Calculated properties

- NaIn7V7O28(ClO4) [P1]: r2SCANh ρ 4.41 g/cm³